Na$_{3}$InO$_{3}$ [P$\bar{1}$, #2] was studied in DFT-r2SCAN, where its electronic part of the relative permittivity (ε$_{el}$) equals 3.07, its minimum optical phonon frequency at q = 0 equals 78 cm-1, its highest optical phonon frequency for q → 0 including the nonanalytic term equals 638 cm-1, its frequency of the softest polar mode equals 89 cm-1 and its static birefringence equals 0.88.
Ba$_{3}$Y$_{4}$O$_{9}$ [R32, #155] was studied in r²SCAN0, where its electronic part of the relative permittivity (ε$_{el}$) equals 3.54, its minimum optical phonon frequency at q = 0 equals 10 cm-1 and its highest optical phonon frequency for q → 0 including the nonanalytic term equals 684 cm-1.